outward N diffusion at stepped Ru(10-15), least tightly bound of 10 adsorbed N per cell (9.9 per nm²), returning to its most stable surface site from its most stable site up to 2.15 Å below, with the others kept on the surface
functional: BEEF-vdW + harmonic transition-state theory on rescaled rev-vdW-DF2 geometries and vibrations
remark: not checked against measurements; rough, as the saddle is mainly a motion of other atoms; the saddle leads to a state with another adatom moved
log10 of the rate constant in s⁻¹ (200 °C): -1.6
log10 of the rate constant in s⁻¹ (300 °C): 1.0
log10 of the rate constant in s⁻¹ (400 °C): 2.8

SiO2 on pseudomorphic Si0.75Ge0.25(001) with the in-plane lattice constant of Si, Si dangling bond (backed by two Si and one Ge, a centre of the Pb family) with added CH3 near the interface, located in Si0.75Ge0.25, interface 1 at a distance of 0.9 Å
functional: r2SCAN meta-GGA
remark: one site in one model; the site was built around H, so may be tight; a lower structure may be missing; its depth differs with its charge; not checked against measurements
binding energy (positive if bound) relative to a free CH3 radical (charge 0 before and after): 2.93 eV
binding energy (positive if bound) relative to a free CH3 radical (Fermi level at the VBM of Si0.75Ge0.25): 2.93 eV
binding energy (positive if bound) relative to a free CH3 radical (Fermi level at mid-gap of Si0.75Ge0.25): 2.93 eV
binding energy (positive if bound) relative to a free CH3 radical (Fermi level at the CBM of Si0.75Ge0.25): 2.70 eV

saturated AlN(10-10) with one Al–OH bond per topmost Al and one N–H bond per topmost N, gain peak (mostly the O-H stretch of OH bonded to Al) in the infrared difference spectrum (after less before, reacting groups only, field normal to the surface, 20 cm-1 line width) of the step O-H* + MoO2Cl2 → O-MoO2Cl* + HCl, 0.9 nm² supercell
functional: r2SCAN+rVV10
remark: the product may have lower forms
harmonic wavenumber: 3829 cm-1

a-SiO2 (1.4 free OH nm⁻²), etch step (*O)3SiF + HF(g) + H2O(g) → (*O)2SiF2 + *OH + H2O(g) (HF breaking the Si-O back bond, with H2O as the proton's relay), Si site with initial bond lengths Si-F 1.58 Å and Si-O 1.63, 1.63, 1.65 Å, breaking the 1.65 Å bond, 1.45 nm² cell
functional: r2SCAN+rVV10
remark: one patch of a glass that a learned potential made; one site of one small amorphous model; other bonds change too; the saddle covers only part of the step; the surface is metastable, as it has a lower form
zero-point correction to the activation barrier (from the adsorbed state): -0.04 eV
zero-point correction to the transition-state energy (relative to the separated reactants): 0.15 eV

amorphous oxide of In and Ga in the atomic ratio 1:1, O atom (neighbours In at 2.04 Å (which has 3 O), In at 2.07 Å (5 O), In at 2.10 Å (6 O); 2.98 Å from the defect) at an O vacancy with one H 3.2 Å away (charge 0; as H on metal; the missing O was bonded to 1 In and 2 Ga; the metals nearest to the vacant site are In at 1.6 Å, Ga at 2.0 Å, Ga at 2.7 Å, Ga at 3.5 Å and In at 3.7 Å)
functional: HSE06 on r2SCAN geometries
remark: a learned potential made the glass; this form is never the stable one in HSE06
net s spin on the atom (in its PAW sphere): 0.005 electrons
net p spin on the atom (in its PAW sphere): 0.061 electrons

a Ga vacancy near the interface of Si3N4 on the polar faces of Al0.25Ga0.75N, 3.2 Å into the Al0.25Ga0.75N from interface 1, the metal face, (0001), of Al0.25Ga0.75N against Si3N4, at a site bonded to 4 N
functional: HISS
remark: one site in one model; shallow levels aren't counted; the defect moves or rebonds away from this site; a broken-symmetry spin state
stable charge with the Fermi level at the VBM of Al0.25Ga0.75N: 4 e
stable charge with the Fermi level at the CBM of Al0.25Ga0.75N: -3 e

Ruddlesden-Popper Sr4Ti3O10 with 1 Sr replaced by La and 1 Ti replaced by Sc per 2 formula units, most stable configuration found, fully relaxed (zero stress), space group P1, RP cell axes ordered a ≤ b, single domain, clamped, 0 K
functional: DFT (PBEsol)
remark: the same calculation in r2SCAN+rVV10 missed its lab check; the Ruddlesden-Popper cell can't hold tilts that may lower it; the cell is polar, so this may be a frozen ferroelectric's response
lowest principal static permittivity: 31.8
middle principal static permittivity: 96.4
highest principal static permittivity: 125

interstitial H near the interface of pseudomorphic Ge on Si(001), 5.8 Å into the Ge from interface 1, bonded to 2 Ge at charge +1, bonded to 1 Ge at charge -1
functional: HSE06 hybrid DFT
remark: one site in one model; a metastable level; a charge may be bound only by the small cell; this method missed its lab check
transition level above valence band of Ge (+1/0): 0.24 eV
transition level below conduction band of Ge (+1/0): 0.20 eV
transition level above valence band of Si (+1/0): 1.20 eV
transition level below conduction band of Si (+1/0): -0.08 eV

beta-Ga2O3, N_O–V_Ga complex, Ga site with 4 O neighbours at a mean 1.84 Å and O site with 3 Ga neighbours at a mean 1.87 Å, magnetic moment 0 μ_B at q = -2 and 1 μ_B at q = -3
functional: DD-r2SCAN
remark: one charge is never the lowest (negative U); a lower electronic state was found; the pair isn't bound at some charges; one vibration describes it poorly; such barriers missed their lab check, and real ones can be far lower
classical capture barrier from the configuration-coordinate curves (electron capture at charge -2): 0.38 eV

bare (110)-oriented rutile SnO2 surface, etch step *OH + *OH → *O + H2O(g) (H2O forming from OH and a neighbouring OH; once the site has reacted with 2 HCl), 1.29 nm² supercell
functional: RPBE//r2SCAN+rVV10
remark: not checked against measurements; sensitive to the slab's thickness; the initial surface may have a lower form
activation barrier: 2.07 eV
reverse barrier (from the adsorbed products): 0.70 eV

gaseous GeHF2, name: difluorogermyl radical
functional: binary-encounter-Bethe (BEB) theory on G0W0 levels//ωB97X-D3(BJ)
remark: this method missed its lab check
peak total electron-impact ionization cross section: 5.68 Å²

Zn adatom at a close-packed Ir(100) step
functional: transition-state theory on PBEsol with r2SCAN+rVV10's prefactor
remark: the same calculation in r2SCAN+rVV10 missed its lab check on barriers
rate per path of hopping along the step's foot (25 °C): 900 s⁻¹
rate per path of hopping along the step's foot (100 °C): 81000 s⁻¹
rate per path of hopping along the step's foot (250 °C): 1.4e+07 s⁻¹
rate per path of hopping along the step's foot (400 °C): 2.3e+08 s⁻¹

free-standing 1H-MoSe2 monolayer with one top-face Se monovacancy and a single Ar atom on the sheet, at the equilibrium physisorption site on the top side
functional: HSE06-D3(BJ) on r2SCAN+rVV10 geometries
calculated gap between the filled and empty levels at Γ (in a periodic sheet of 80 atoms): 1.59 eV

Ni(CH2CHCH2)2 adsorbed on (111)-oriented, Ni/Si-terminated NiSi after prior adsorption of 5.2 Cl atoms per nm², 1.16 nm² surface supercell
functional: rev-vdW-DF2
remark: this method missed its lab check on clean surfaces; the layer rearranges into a higher form than its reference, and a lower one may exist; the search may have missed a lower arrangement of the layer
adsorption energy (negative if bound): -1.68 eV

GaN, Ir_Ga defect, lowest-energy structure taken separately for each charge
functional: HSE06 hybrid DFT
remark: not checked against measurements
lowest principal value of the elastic dipole (positive if it expands the crystal) (charge +2, Fermi level at the valence band top): 1.9 eV
middle principal value of the elastic dipole (positive if it expands the crystal) (charge +2, Fermi level at the valence band top): 8.5 eV
highest principal value of the elastic dipole (positive if it expands the crystal) (charge +2, Fermi level at the valence band top): 8.5 eV

interstitially incorporated Pd in amorphous Ru80P20, seeded in the largest open-volume sites and relaxed, site-averaged
functional: PBEsol on r2SCAN geometries
remark: the same calculation in r2SCAN missed its lab check; a learned potential made the glass; some hops don't start from their lowest state; single hops understate the barrier to diffusion
barrier of the easiest single hop: 1.22 eV